Formula  Space group  Case  measured  Functional  Remark  Result
LiCuZnHfS4  P222  -  -  HSE  -  calculated band gap 2.3 eV
MnAlSi  Pnma  -  -  PET-OMat-S (machine-learned potential)  -  modulus of rigidity (Hill average) 131.9 GPa; Hill-averaged Young's modulus 319.2 GPa; Poisson's ratio (Hill) 0.210; longitudinal wave velocity of the polycrystalline aggregate 8.464 km s⁻¹; aggregate shear-wave velocity V_S 5.129 km s⁻¹; θ_D from elastic constants 734.2 K
Ge7S3Se4  Cm  neutral H interstitial, 42-atom cell, from the pure elements  -  optB88-vdW  doubtful: it includes the strain energy of another functional's geometry  defect formation energy 1.8 eV
NiPtF6  R-3  neutral Cu interstitial, 32-atom cell, from the pure elements  -  GGA-PBEsol  -  defect formation energy 1.8 eV
ordered Ga0.75Al0.25P0.5As0.5  P-4m2  Sn(As), 1 in 8  -  r²SCAN  -  calculated maximum gap around the Fermi energy 0.816 eV; calculated E_gap (HOMO-LUMO) 0.000 eV
rhombohedral perovskite LaGaO3  -  -  LaGaO3 (orthorhombic perovskite, Pnma): band gap 4.4 eV  DSH  -  calculated maximum gap around the Fermi energy 6.492 eV; calculated E_gap (HOMO-LUMO) 6.492 eV
ScAu2Si  Cmcm  (0 0 1) surface, 13.9 Å film  -  MACE-MPA-0 (machine-learned potential)  -  specific surface energy 1.3 J/m²
ThTlTe2Cl  P-1  Br substituting for Cl, 1 in 6  -  r²SCAN  -  a 4.527 Å; length of lattice vector b 9.359 Å; lattice parameter c 9.655 Å; mean nearest-neighbor distance d_NN of the dopant site 2.785 Å; relative change in volume per atom 0.566 %
SnGe11  Pm  neutral v(Ge) (site 9 of 11), 24-atom cell  -  GFN1-xTB (tight binding)  -  density of states within about 0.4 eV of the Fermi energy 0.330 states/eV per atom
WPt8  I4/mmm  Ag(Pt) (next to 10 Pt and 2 W), 1 in 24  -  GAM  -  density of states within about 0.4 eV of the Fermi energy 0.795 states/eV per atom
MgC2  P42/mnm  (1 1 0) surface, 8.3 Å film  -  HISS  -  VBM depth below vacuum 7.7 eV
Hf2N2O  I4/mmm  P(O), 1 in 5  -  r²SCAN  -  a 3.969 Å; lattice parameter c 11.18 Å; doped-site bond distance d_avg, averaged over the 2 nearest neighbours 2.419 Å; relative change in volume per atom 2.718 %